Simulation summary

compound  space group  system  functional  remark  result  experimental value
YHfZn2  No. 123  -  r2SCAN+rVV10  -  electronic DOS in a window of about ±0.4 eV centered on the Fermi energy 0.618 states/eV per atom  -
ZnSiP2  No. 43  -  HSE06  -  length of lattice vector a 7.635 angstrom; b-axis length 7.636 angstrom; lattice constant c 10.46 angstrom; D_calc 3.387 g/cm^3; mean nearest-neighbour distance 2.283 angstrom; average distance between Si and its 4 nearest neighbours 2.251 angstrom  ZnSiP2 (I-42d): density = 3.39 g/cm³ (X-ray)
Pb2Sn2S3Te  No. 38  -  r2SCAN+rVV10  -  cell volume per atom 26.7 Å3/atom  -
Hf2RuRh  No. 225  neutral H_i center, calculated in a cell of 32 atoms  PBEsol  -  electronic DOS in a window of about ±0.4 eV centered on the Fermi energy 0.707 states/eV per atom  -
(001)-oriented CoNi2Al2 surface  No. 139  slab thickness = 21.5 Å  LDA  doubtful: it includes the strain energy of another functional's geometry  specific surface energy 2.72 J m-2  -
(100)-oriented LaRu2SiAs surface  No. 107  slab thickness = 12.6 Å  SG4  doubtful: it includes the strain energy of another functional's geometry  specific surface energy 2.04 J m-2  -
WIrO6  No. 225  Mo_W center, site fraction 1/4  r2SCAN+rVV10  doubtful  DOS spin polarization near EF 20.22 %; net magnetic moment of the simulation cell (spin only) 5.195 μ_B; highest spin magnetic moment among all atomic sites 0.532 μ_B  -
(001)-oriented LiCeSn2 surface  No. 63  slab thickness = 6.8 Å  PBEsol  -  mean nearest-neighbour distance 2.832 angstrom; slab thickness d between the centres of the outermost atoms 5.346 angstrom; shortest interatomic distance d_min 2.542 angstrom  -
(010)-oriented Sr6N2OF3 surface  No. 12  slab thickness = 5.6 Å  HSE06  doubtful: it includes the strain energy of another functional's geometry  specific surface energy 0.92 J m-2  -
CsHSe  R3m  neutral H vacancy, 36-atom cell  HSE06  -  computed largest gap near EF 2.140 eV; computed gap between the highest occupied and lowest unoccupied levels 1.478 eV; net magnetic moment of the simulation cell (spin only) 1 μ_B; highest spin magnetic moment among all atomic sites 0.883 μ_B  -
(10-10)-oriented Zn3S2Se surface  No. 157  slab thickness = 5.8 Å  PBEsol  -  electron affinity (EA) 3.51 eV  -
Zn2SiO4-II  -  Mo_Si center, site fraction 1/6  r2SCAN+rVV10  -  substitution energy E_sub 5.06 eV  -